BaSrScNbO$_{6}$ in Cm | PBEsol (remark: doubtful) | electron effective mass: 0.76 m_e
InGa$_{3}$N$_{3}$As in P3m1 | M06-SX | calculated band gap: 0.0 eV
alpha-cristobalite SiO$_{2}$, +1% biaxial strain in the (110) plane | r2SCAN | lowest optical phonon at the zone centre (negative if imaginary): 39.37 cm⁻¹
Al$_{4}$SiC$_{4}$ in P6$_{3}$mc, +3% uniaxial strain along [1-100], other dimensions held | PET-OMat-S+D3(BJ) (machine-learned potential) | lowest optical phonon at the zone centre (negative if imaginary): 80.39 cm⁻¹
Ca$_{4}$SnAs in P4/mmm | PBEsol | bulk modulus: 38 GPa
Li$_{2}$TeIBr$_{5}$ in Cm, -2% uniaxial strain along [100] | rVV10 | lowest optical phonon at the zone centre (negative if imaginary): 57.77 cm⁻¹
LiFe2IO6 in R3 | HSE06 | calculated smallest direct gap: 3.151 eV | largest spin moment on one atom: 4.079 μB
MgHfN$_{2}$ in R-3m, -1.5% uniaxial strain along [0001] | PET-OMAD-S (machine-learned potential) | energy relative to the unstrained cell: 2.741 meV/atom | uniaxial stress, positive in tension: -5.260 GPa